Task: estimate the r²SCAN result for an O atom (bonded to 3 Ga; 1.57 Å from the defect) at interstitial H (charge +1; as a hydroxyl; nearest metals Ga at 2.3 Å, Ga at 2.4 Å, Ga at 2.4 Å, Ga at 2.8 Å and Ga at 3.0 Å) in Ga<sub>2</sub>O<sub>3</sub> in the amorphous phase (remark: such values missed their lab check; a learned potential made the glass).
Answer: ¹⁷O QCC (C_Q) 2.58 MHz and η (EFG) 0.30

Q: What does LAK on r2SCAN geometries give for an O atom (bonded to 1 In, 1 Ga and 2 Zn; 3.49 Å from the defect) at interstitial H (charge -1; as a hydroxyl; nearest metals Ga at 2.4 Å, In at 2.7 Å, In at 2.8 Å, Zn at 3.0 Å and In at 3.0 Å) in amorphous indium gallium zinc oxide with an atomic ratio of In:Ga:Zn = 1:1:2 (remark: such values missed their lab check; a learned potential made the glass; it may ionize in a larger cell; metals trap two of the electrons, and in HSE06 such forms are almost never as stable as charge +1; includes a lasting rearrangement of the glass)?
A: The ¹⁷O QCC (C_Q) is -1.42 MHz.

Task: estimate the HSE06 on r2SCAN geometries result for an O atom (bonded to 1 In, 1 Ga and 2 Zn at 1.88 to 2.39 Å) in amorphous InGaZnO<sub>4</sub> cooled from the melt at 270 K/ps (defect-free, quenched sample 5) (remark: such values missed their lab check; a learned potential made the glass).
Answer: ¹⁷O QCC (C_Q) -1.15 MHz

Task: estimate the LAK on r2SCAN geometries result for an O atom (bonded to 3 In and 1 Zn at 1.90 to 2.32 Å) in amorphous InZnO_x (In/Zn = 1/1) (defect-free, quenched sample 4) (remark: such values missed their lab check; a learned potential made the glass).
Answer: ¹⁷O QCC (C_Q) -2.58 MHz